With r2SCAN, we obtain for antipolar orthorhombic (Pbca) HfO2 with Si on 6.25% of the cation sites (clamped to the polar phase's (111) plane at +3% biaxial strain, in its own lowest orientation, one quasi-random Hf30Si2O64 cell) (remark: not checked against measurements) a shortest axis of the pseudocubic unit cell of 5.077 Å, a b$_{pc}$ (a$_{pc}$ ≤ b$_{pc}$ ≤ c$_{pc}$) of 5.111 Å and a longest pseudocubic lattice constant of 5.271 Å.
Calculations on substitutional O at the Si site 2.5 Å below the Ni/Si-terminated NiSi(111) surface (indexed with b < a < c, O off-site after relaxation) with BEEF-vdW on rescaled rev-vdW-DF2 geometries (remark: the same calculation in rev-vdW-DF2 missed its lab check on pure metals; a whole plane shifted sideways, so it may depend on the slab's size; metastable, as the impurity lies over 1 eV lower away from the site) yield an E$_{sub}$ (O from H$_{2}$O(g) − H$_{2}$(g), Si to Si(s)) of 2.82 eV.
Calculations on the band of the antisymmetric deformation of SiH3 bonded to Si (4 modes per cell) at the reacting site after the step Si2H6(g) → SiH3* + SiH3* (at the two atoms of one dimer (bare Si and bare Si)) on Si$_{0.25}$Ge$_{0.75}$(001) slab with 2×1 reconstruction and H passivation of the remaining surface sites (A$_{cell}$ = 2.5 nm²) with rev-vdW-DF2 (remark: the product may have lower forms) yield a harmonic band position averaged over modes with intensities as weights of 903 1/cm.
With PBEsol on rescaled r²SCAN geometries, we obtain for an unsupported (110) film with a thickness of 0.45 nm, made of Mo (molybdenum) (space group Im-3m) (2-atomic-layer film with current flowing along [1-1-1] at 300 K) (remark: not checked against measurements) a ballistic conductance per unit width of 10.6 G₀/nm, a ballistic conductance normalised to cross-sectional area of 1.85 ×10¹⁵ S/m², a ballistic conductance per unit area normalised by its bulk value of 1.44 and a ratio of electrical conductivity to that of the bulk for a common constant relaxation time of 1.14.
With transition-state theory on rev-vdW-DF2 on r²SCAN+rVV10 geometries, we obtain for one NH3 molecule in hydrogenated amorphous SiCN with 21 atomic percent hydrogen (simulated as Si$_{46}$N$_{32}$C$_{26}$H$_{28}$) (remark: not checked against measurements; the glass is a bond-switching model; may hold only below about 10^0 Pa; for the intact gas, which may also react with the glass; uncertain by an order of magnitude or more; a real film may be far more permeable; in some cells one of the path's saddles is unconfirmed, so the barrier may be too low, or a lower path may be missing, or counted from a lower form of the glass) a log10 permeability in mol/(m s Pa) at 25 °C (dilute-gas limit, median of 5 cells) of -52.1.
Calculations on a complex of N at the O position and As at the Si position in quartz (silica) (space group P3$_{2}$21) (charge -1, spin 1/2, about C1 symmetry, nucleus: O with 1 Si at 1.60 Å and 1 As at 1.86 Å, 1.86 Å from the atom with the most spin) with r²SCAN on HSE06 geometries (remark: this charge is never the stable one; in a test radical the isotropic part was over 25% off the all-electron value) yield a ¹⁷O isotropic hyperfine coupling constant of -120 MHz and an A$_{dip}$(¹⁷O) (A∥ = A$_{iso}$ + 2A_dip) of -34.5 MHz.
With a collision-limit estimate on CCSD(T)//PBE0-D3(BJ) with Lindemann falloff, we obtain for the gas-phase reaction cyclo[C(CH3)(SiCl3)CHCHCHCH] → cyclo[C(SiCl3)CHCHCHCH] + CH3 (remark: not checked against measurements) a log₁₀ k$_{ub}$ (s⁻¹), upper bound at T = 300 °C and p(N$_{2}$) = 100 Pa of -7.7.
With r2SCAN, we obtain for the (-113) twin boundary in m-HfO$_{2}$ (remark: not checked against measurements; may depend on the cell's size) a W$_{sep}$ referenced to bulk-cut surfaces after relaxation of 2.79 J/m2.
With CCSD(T)//ωB97X-D3(BJ), we obtain for the gas-phase DI channel e⁻ + LaCl$_{2}$I → 2e⁻ + LaClI⁺ + Cl (remark: not checked against measurements) a thermochemical threshold at 0 K of 11.23 eV.
Calculations on Te on a lattice site in Si (silicon) (q = +1, S = 1/2, n$_{def}$ = 1 × 10²⁰ cm⁻³, no scattering by free electrons or holes) with r²SCAN + T-matrix and Boltzmann transport (remark: this method missed its lab check on dopants that give free carriers; leaves out scattering by the defect's spin or reorientation; sensitive to a small gap between the defect's levels) yield a mean inverse phonon lifetime at 1 THz from defect-induced force-constant changes alone of 0.20 ns⁻¹, a mean inverse phonon lifetime at 1.5 THz from defect-induced force-constant changes alone of 1.2 ns⁻¹, a mean inverse phonon lifetime at 2 THz from defect-induced force-constant changes alone of 4.8 ns⁻¹, a mean inverse phonon lifetime at 3 THz from defect-induced force-constant changes alone of 99 ns⁻¹, a mean inverse phonon lifetime at 4 THz from defect-induced force-constant changes alone of 120 ns⁻¹ and a mean inverse phonon lifetime at 6 THz from defect-induced force-constant changes alone of 69 ns⁻¹.
Calculations on CH$_{2}$CH* → C$_{2}$H$_{2}$* + H* on the Si-terminated (10-11) surface of hexagonal MoSi$_{2}$ with rev-vdW-DF2 (remark: not checked against measurements) yield a reaction energy with each species adsorbed separately of -0.17 eV.
With r²SCAN + T-matrix and Boltzmann transport, we obtain for Si at the O position in corundum (alumina) (charge state +4, off-site Si (interstitial–vacancy-like), free-carrier scattering neglected, directionally averaged) (remark: this method missed its lab check on dopants that give free carriers; the defect's scattering is probably a little low) a phononic thermal conductivity at 300 K with 1 × 10¹⁷ defects per cubic centimeter of 39.5 W m-1 K-1, a κ$_{lat}$(300 K) at a defect concentration of 1×10¹⁸ cm⁻³ of 39.2 W m-1 K-1, a κ$_{lat}$(300 K) at a defect concentration of 1×10¹⁹ cm⁻³ of 36.7 W m-1 K-1, a lattice thermal conductivity at 300 K for a defect concentration of 1 × 10²⁰ cm⁻³ of 25.2 W m-1 K-1 and a lattice thermal conductivity (LTC) with 1 × 10^21 defects/cm^3 at T = 300 K of 11.6 W m-1 K-1.
Calculations on N on O's site next to N on O's site in bixbyite In2O3 (space group Ia-3) (in its lowest form at each charge) with r2SCAN (remark: the supercell may bias an open shell's anisotropy; not checked against measurements) yield a lowest principal value of the force dipole tensor at defect charge q = +1, Fermi level at the top of the valence band (positive when it dilates the crystal) of -1.3 eV, an intermediate principal double-force moment of the defect (elastic dipole, positive = expansive), charge +1, Fermi level at the top of the valence band of 5.4 eV and a maximum principal elastic dipole, charge +1, E$_{F}$ − E$_{VBM}$ = 0 (positive for expansion) of 9.1 eV.
With ωB97M-V/SMD//B3LYP-D4, we obtain for Si–O scission by 2 HF(aq) in the Si(OSiH$_{3}$)$_{2}$(OH)-OSiH$_{3}$ cluster representing SiO$_{2}$ (associative mechanism, 3 additional explicit waters, preformed etchant complex at 1 mol/L) (remark: this method missed its lab check) a G(reactant complex) − G(separated reactants) at 25 °C of 32.0 kJ mol⁻¹, a Gibbs free energy change at 25 °C from the separated reactants to transition state 1 (Si-F bond-forming step) of 63.4 kJ mol⁻¹, a relative free energy ΔG of the adduct IM1 at 25 °C (separated reactants taken as zero) of 53.0 kJ mol⁻¹, a G(INT2, adduct) − G(separated reactants) at 25 °C of 46.4 kJ mol⁻¹ and a Gibbs free energy of the product complex relative to the separated reactants at 25 °C of 23.2 kJ mol⁻¹.
Calculations on CH$_{3}$C(C)C(C)CH$_{3}$* + O* → CH$_{3}$C(C)C(C)CH$_{2}$* + OH* on Ru(10-11) with optB88-vdW//rev-vdW-DF2 (remark: the same calculation in rev-vdW-DF2 missed its lab check) yield an activation energy E$_{a}$ (reference: reactants adsorbed separately) of 1.12 eV.
Calculations on Pt at the Sn position in α-tin monoxide with r²SCAN+rVV10 yield a platinum Bader net charge at a total defect charge of 0 of 0.78 e.
With scalar-relativistic r²SCAN, we obtain for an isolated O⁰–Pb⁰ atom pair (most stable electronic state found) an excitation energy from the lowest to the next electron configuration found at 1 Å of 0.06 eV and an excitation energy from the lowest to the next electron configuration found at 1.1 Å of 0.14 eV.
Calculations on the aqueous reaction H2O2 + Nb(O)(OH)2(NHNb(O)(OH)2) → Nb(O)(OH)2(NH2) + Nb(O)(OH)2(OOH) (undissociated molecules at 1 mol/L in pure water, no explicit solvent) with DLPNO-CCSD(T)/CBS//B3LYP-D4 plus ωB97M-V/SMD solvation (remark: checked against only a few measurements) yield a Gibbs free energy of reaction at 25 °C of -61.1 kJ mol⁻¹.
Calculations on polar orthorhombic HfO$_{2}$ (space group 29) with cation-site Lu at 12.5% and compensating O vacancies on 3.12% of the O sublattice (no applied stress, one quasirandom Hf$_{28}$Lu$_{4}$O$_{62}$ supercell, single-domain homogeneous reversal by way of the T phase (P4_2/nmc)) with r²SCAN+rVV10 (remark: this method missed its lab check; the tetragonal structure is distorted; real films switch at far lower fields) yield a forward intrinsic coercive field (maximum-slope estimate from the switching path) of 14.0 MV/cm and an E$_{c}$ (intrinsic, max. path slope, backward) of 7.7 MV/cm.
Calculations on the loss of one H atom from adsorbed CHNH to the Co/Si-terminated CoSi(100) surface, leaving CNH* and H* with harmonic transition-state theory on r²SCAN+rVV10//rev-vdW-DF2 (remark: the same calculation in rev-vdW-DF2 missed its lab check on barriers; the slab's lower magnetic state isn't used) yield a log10 of the forward rate constant in s⁻¹ at 200 °C of 5.9, a log10 of the forward rate constant in s⁻¹ at 300 °C of 7.5, a log10 of the forward rate constant in s⁻¹ at 400 °C of 8.6 and a log10 of the reverse rate coefficient in s⁻¹ per surface site at 300 °C, for unit coverages of the reacting species of 6.7.
Calculations on the ionizing electron–PH$_{2}$(CF$_{3}$) collision producing PH$_{2}$ + CF$_{3}$⁺ + 2e in the gas phase with CCSD(T)//ωB97X-D3(BJ) (remark: not checked against measurements) yield a thermochemical threshold at 0 K of 12.11 eV.
Calculations on monoclinic ZrO$_{2}$, space group P21/c, doped with magnesium (6.25% of cation sites) and containing 3.12% compensating oxygen vacancies (0 GPa, Zr$_{30}$Mg$_{2}$O$_{62}$ quasirandom supercell, single configuration) with LDA (remark: not checked against measurements) yield an average high-frequency dielectric constant ε$_{∞}$ of 5.12.
With HSE06 on r²SCAN+rVV10 geometries, we obtain for the antipolar Pbca polymorph of Hf$_{0.5}$Zr$_{0.5}$O$_{2}$ co-substituted with lanthanum (3.12% of metal sites) and yttrium (3.12% of metal sites) and compensated by oxygen vacancies (1.56% of oxygen sites) (0 GPa, Hf$_{15}$Zr$_{15}$LaYO$_{63}$ quasirandom supercell, single configuration) (remark: not checked against measurements) an energy difference from the polar Pca2_1 phase, E − E(Pca2_1) of -9.2 meV per formula unit.
With RPBE-D3//r²SCAN+rVV10, we obtain for HCl adsorbed on AlN(10-10), with one NH2 on each top Al and one H on each top N (coverage 1.08 per nm², reacted: split into Cl (unbound) and H (on N), 1 Cl-H bond opened) (remark: not checked against measurements; other products may be lower) an energy of reactive adsorption from the gas phase, negative for exothermic adsorption of -1.46 eV.
With HISS, we obtain for V_O with 2 added H near the a-Al$_{2}$O$_{3}$/a-In$_{3}$GaZn$_{2}$O$_{8}$ interface (at a depth of 0.4 Å in amorphous In$_{3}$GaZn$_{2}$O$_{8}$ from interface 1) (remark: one site in one model; one charge is only metastable; the passivant doesn't stay bonded at the defect; includes a wider rearrangement of the stack; the same calculation in HSE06 missed its lab check) a thermodynamic charge-state transition energy (+4/+3) measured from the valence band top of amorphous In$_{3}$GaZn$_{2}$O$_{8}$ of 4.92 eV.
Calculations on B on C's site next to interstitial H in 4H-SiC (space group P63mc) (4H polytype, charge -1, spin 1/2, on the quasi-cubic site of C, about Cs symmetry, nucleus: H with 1 B at 1.31 Å and 2 Si at 1.68 to 1.70 Å, part of the defect and with the most spin) with PBEsol on HSE06 geometries (remark: this charge is never the stable one) yield an A$_{iso}$(¹H) of 113 MHz, a ¹H anisotropic hyperfine constant b (A∥ = a + 2b) of 5.42 MHz and a spin-up minus spin-down electron count in the atom's Voronoi cell of 0.119 electrons.
Calculations on CH2C(O)CHCCHC adsorbed on the Ir (111) facet with optB88-vdW//rev-vdW-DF2 (remark: the same calculation in rev-vdW-DF2 missed its lab check) yield a formation energy (gas-phase references: CH$_{4}$, H$_{2}$O, H$_{2}$) of 6.09 eV.
Calculations on the Co_W-V_S defect pair in a free-standing 2H-WS$_{2}$ monolayer with HSE06 (remark: a hybrid suits the metal reservoir poorly; a lower bound, as the guest's own compounds aren't counted; not checked against measurements) yield a W-rich formation energy for charge state q = 0, with cobalt supplied from its hcp metal of 4.30 eV and a S-rich formation energy for charge state q = 0, with cobalt supplied from its hcp metal of 2.93 eV.
Calculations on the dissociation of ReO$_{2}$Cl into ReO$_{2}$ and Cl in the gas phase with r²SCAN-D4//ωB97X-D3(BJ) (remark: not checked against measurements) yield a bond dissociation energy at 0 K of 4.80 eV.
With r²SCAN+rVV10, we obtain for w-Al$_{0.67}$Sc$_{0.33}$N:B with B at 16.7% of cation sites ((0001) film, +2% biaxial strain, one Al$_{24}$Sc$_{16}$B$_{8}$N$_{48}$ SQS, lowest-barrier unconstrained switching path found, 48 f.u.) a transition-state volume per cation of 22.20 Å3, a c/a at the transition state of 1.450 and a theoretical band gap (at the transition state) of 2.43 eV.
Calculations on the reaction Si-C + H2O → Si-OH + H-C of one molecule with one Si-C bond in hydrogen-free silicon oxycarbide glass with 9 atomic percent carbon (simulated as Si$_{42}$C$_{10}$O$_{64}$) (at one 1.98 Å bond picked for a low product, with the attacked Si bonded to 3 O and 1 C, and the leaving C to 4 Si at angles of 108°, 108° and 120° to the bond) with transition-state theory on r²SCAN+rVV10 (remark: not checked against measurements; the glass is a bond-switching model; other bonds change too; may be several orders of magnitude too high; the highest of 3 saddles; rough, as the saddle's unstable mode wasn't resolved; a higher saddle may lie on the way; no tunnelling or back reaction) yield a log₁₀ k$_{eff}$ (effective rate per bond in s⁻¹, equilibrium with 1 bar gas, 25 °C) of -9.2.
Calculations on dissociative electron attachment to gas-phase IrO$_{2}$F$_{2}$ yielding O⁻ and IrOF$_{2}$ with ωB97M-V//ωB97X-D3(BJ) (remark: not checked against measurements; unsure, as CCSD(T) disagrees) yield a thermochemical threshold at 0 K of 1.42 eV.